First-principles data

We ran SevenNet-0 (machine-learned potential) on Sc₅Bi₄S (I4/mmm) and found that its heat of formation is -0.91 eV per atom.
When ordered HgS₀.₆Se₀.₄ (Cm) is calculated with rSCAN (remark: doubtful: it includes the strain energy of another functional's geometry), the heat of formation is -0.22 eV per atom.
When CoCu₅Ni₂ (I4/mmm) is calculated with SevenNet-l3i5 (machine-learned potential), the heat of formation is 0.03 eV per atom.
When ZnPbP2 (Aem2) is calculated with PET-OMat-S (machine-learned potential), the heat of formation is 0.01 eV per atom.
We ran PBEsol+D3(BJ) on K₂CaSnO₄ (P2/m) (remark: doubtful: it includes the strain energy of another functional's geometry) and found that its heat of formation is -2.14 eV per atom.
When ordered Sn₀.₂₅Si₀.₇₅Te₂ (C2) is calculated with DFT-PBEsol, the heat of formation is -0.01 eV per atom.
When MnFeRhGe (F-43m) is calculated with DFT-HSE06 (remark: doubtful: the run may have ended in a false, metastable or unconverged electronic or spin state), the heat of formation is -0.21 eV per atom.
When CoNi₂ (Cmcm) is calculated with DFT-PBEsol, the heat of formation is 0.00 eV per atom.
When Sr₂CaO₂I₂ (C2/m) is calculated with DFT-PBEsol, the heat of formation is -2.46 eV per atom.
When Hf3Pt2CoAl3 (P-62m) is calculated with DFT-r2SCAN, the heat of formation is -0.91 eV per atom.
When Al₇P₂As₃Sb₂ (R3m) is calculated with AM05 (remark: doubtful: it includes the strain energy of another functional's geometry), the heat of formation is -0.31 eV per atom.
We ran DFT-r2SCAN on Y4Cu4Se3STe4 (Pm) and found that its heat of formation is -1.23 eV per atom.
We ran DFT-PBEsol on Mn₃Ge (I4/mmm) and found that its heat of formation is -0.16 eV per atom.
When WMo₂CrC₄ (Imm2) (ordered Imm2 structure with 44% unlike-atom pairs) is calculated with optB88-vdW (remark: doubtful: it includes the strain energy of another functional's geometry), the heat of formation is -0.18 eV per atom.
We ran DFT-PBEsol on Hf₃MoC₄ (I4/mmm) and found that its heat of formation is -0.74 eV per atom.
When aluminum orthotantalate (Cmcm) is calculated with RPA@r2SCAN, the heat of formation is -2.99 eV per atom.
We ran DFT-r2SCAN on Y₂PdSi (P2₁/m) and found that its heat of formation is -0.93 eV per atom.
When InMn₂Rh₃ (P4/mmm) is calculated with PET-OMat-S (machine-learned potential), the heat of formation is -0.27 eV per atom.
When Al₆Ge₅ (R-3c) is calculated with vdW-DF-cx (remark: doubtful: it includes the strain energy of another functional's geometry), the heat of formation is 0.03 eV per atom.
When WPt3 (Pm-3n) is calculated with DFT-PBEsol, the heat of formation is -0.13 eV per atom.
We ran SCAN on SrGeCl₆ (R-3m) (remark: doubtful: it includes the strain energy of another functional's geometry) and found that its heat of formation is -1.57 eV per atom.
We ran PET-OMat-S (machine-learned potential) on MgAg₂SiTe₃S (P1) and found that its heat of formation is -0.36 eV per atom.
When Sr₂CdPBi (P4/mmm) is calculated with DFT-PBEsol, the heat of formation is -0.63 eV per atom.
We ran MS-B86bl on Ca₆CTeCl₆ (P4/mmm) and found that its heat of formation is -1.67 eV per atom.
We ran DFT (LDA) on HfPd₉Si₂ (P4/mmm) and found that its heat of formation is -0.62 eV per atom.
When Pt2ZnGa2 (P-3m1) is calculated with DFT (LDA), the heat of formation is -0.56 eV per atom.
When Mn₂Se₃ (P2₁/m) is calculated with DFT-PBEsol, the heat of formation is -0.43 eV per atom.
We ran rSCAN on YGeTaO₆ (P-31m) (remark: doubtful: it includes the strain energy of another functional's geometry) and found that its heat of formation is -2.92 eV per atom.
When MgZn3S2Se2 (R3m) is calculated with MACE-MPA-0 (machine-learned potential), the heat of formation is -0.87 eV per atom.
We ran PET-OMat-S (machine-learned potential) on ordered Pb₂MgSe₂.₅Te₀.₅ (P-3m1) and found that its heat of formation is -0.70 eV per atom.
We ran SOGGA on CrPtF₆ (P-1) (ferromagnetic) (remark: doubtful: it includes the strain energy of another functional's geometry) and found that its heat of formation is -1.78 eV per atom.
When ordered Cd₀.₂₅Hg₀.₂₅Zn₀.₅Te (Cm) is calculated with DFT-r2SCAN, the heat of formation is -0.45 eV per atom.